Calculated properties

formula	space group	system	method	remark	result	lab value
NbHf3C4	R-3m	-	the Boltzmann equation for a metal (r²SCAN, scaled by Ziman's formula, with PBEsol's spin-orbit correction)	-	r2SCAN Ziman electron-phonon resistivity at 77 K, SOC-corrected where applicable 3.60 μΩ cm	-
Ca2Sn3O8	C2/m	temperature: 300, mass of: Sn, mass: 47.9	Boltzmann equation in PET-MAD, on a structure that the potential relaxed and DFT didn't, with Sn's mass set to 47.9	-	average lattice thermal conductivity at 300 K from the Boltzmann transport equation (machine-learned potential, mass of one element changed) 11.01 W/m-K; largest eigenvalue of the κl tensor at 300 K (Peierls–Boltzmann equation, machine-learned force field, mass of one species rescaled) 12.88 W/m-K; lattice thermal conductivity along the least conductive direction at 300 K (BTE, machine-learned potential, atomic mass of one element changed) 7.45 W/m-K; MLIP-BTE phonon thermal conductivity anisotropy factor (highest/lowest direction) at 300 K with one element's atomic mass modified 1.73; MLIP-BTE mean phonon thermal conductivity κph at 300 K with no isotopic disorder and the atomic mass of one element replaced 11.14 W/m-K; mean frequency-normalised phonon broadening at 300 K from Boltzmann transport using an ML force field with one element's atomic mass artificially changed 1.19 %	-
Sb4Te3Se3	P2_1/m	-	r²SCAN+rVV10	-	bulk modulus B 25 GPa	-
α-Si3N4	P31c	(10-11) face	r2SCAN meta-GGA	may be polar	surface energy per unit area 3.01 J/m²	Si3N4 (phase not stated): mean surface energy = 1.8 J/m² (clean powder)
Ga4HgSb4Te	Cm	-	HSE06 hybrid DFT	-	calculated lowest direct bandgap 0.49 eV; crystallographic density Dx 6.04 g cm⁻³; energy above the convex hull of competing phases 10 meV/atom	-
LaYO4	P2_1/m	-	r²SCAN0	-	electronic dielectric constant 3.11; lowest zone-center optical phonon frequency 67 cm⁻¹; top of the phonon spectrum at Γ with the LO–TO correction applied 920 cm⁻¹	-
Bi2Ca4O9	P-3c1	-	r²SCAN+rVV10	-	bulk modulus B 114 GPa	-
In3HfO6	R-3	-	r2SCAN meta-GGA	-	crystallographic density Dx 7.56 g cm⁻³; energy above the convex hull of competing phases 179 meV/atom; E_coh 5.26 eV/atom; N(EF) 0.13 per eV per atom	-
ilmenite-type SnMgO3	-	-	HSE06 hybrid DFT	-	a-axis lattice thermal conductivity at 300 K (BTE, HSE06) 13.24 W/m-K; κph,b (300 K, HSE06 BTE) 13.24 W/m-K; κL along c at 300 K (HSE06, phonon BTE) 11.99 W/m-K; cutoff MFP giving half of the total lattice thermal conductivity at 300 K by the BTE with the HSE06 hybrid functional 84.6 nm; average lattice thermal conductivity without isotope scattering at 300 K from the Boltzmann transport equation using HSE06 13.12 W/m-K; proportion of heat-carrying phonon scattering due to 4-phonon interactions at 300 K (Peierls-Boltzmann equation, HSE06 hybrid functional) 3.9 %	SnMgO3 (phase not stated): thermal conductivity = 0.0761 W/(cm K) (317.3 K, bulk density 5.18 g/cm3, water absorption 0.26%)
CaIrSi3	I4mm	-	r2SCAN meta-GGA	-	bulk modulus B 119 GPa	-
B3 MgSe	-	-	r2SCAN meta-GGA	-	average volume per atom 26.2 Å3/atom	-
ZnGeAsP	I2_12_12_1	(013) face	r2SCAN meta-GGA	-	surface energy per unit area 0.82 J/m²	-
rhombohedral Al4C3	-	temperature: 300, grain: 1	Boltzmann equation in r²SCAN	-	average lattice thermal conductivity at 300 K from the Boltzmann transport equation with r2SCAN 28.43 W/m-K; r2SCAN BTE phonon thermal conductivity κph in the direction of poorest heat conduction at 300 K 28.26 W/m-K; max/min LTC anisotropy at 300 K (DFT-r2SCAN + BTE) 1.01; average phonon linewidth-to-frequency ratio at 300 K from the Boltzmann transport equation with r2SCAN 1.21 %; relative coherence contribution to the lattice thermal conductivity at 300 K (BTE, r2SCAN) 1.19 %; average lattice thermal conductivity at 300 K for a grain size of 1 nm (BTE, r2SCAN) 1.91 W/m-K	-
La3AgO6	P2/m	-	HSE06, on the structure from r²SCANh	-	optical dielectric constant ε∞ calculated with HSE06 4.70	-
BaZrB2O6	R-3c	-	r²SCAN+rVV10	-	total magnetic moment per atom 0.00 μB per atom	-
Ga2Cu2Te3S	Fmm2	-	r²SCAN+rVV10	-	average volume per atom 24.6 Å3/atom	-
Ga2Sn3Bi2	Pnnm	-	r²SCAN+rVV10	-	shear elastic modulus 10 GPa; modulus of elasticity 29 GPa	-
NiAg3F6	P2_1/c	-	r²SCAN+U	-	E_f -1.56 eV/atom	-
PbAc3C	Pm-3m	-	r2SCAN meta-GGA	-	shear elastic modulus 35 GPa; modulus of elasticity 86 GPa	-
AgYbS2	I4_1/amd	-	HSE06 hybrid DFT	-	calculated bandgap 0.00 eV	-
SnBeP2	I-42d	-	HSE06 hybrid DFT	-	calculated lowest direct bandgap 1.76 eV	-
MoGe2	Pnma	(001) surface	r²SCAN+rVV10	-	work function Φ 4.80 eV	-
stannite SnCdCu2S4	-	-	r2SCAN meta-GGA	-	crystallographic density Dx 4.76 g cm⁻³; energy above the convex hull of competing phases 6 meV/atom; E_coh 3.52 eV/atom	density = 4.766 g/cm³ (tetragonal, X-ray density)
CrY3O6	R-3	-	HSE06 hybrid DFT	-	calculated bandgap 4.86 eV	-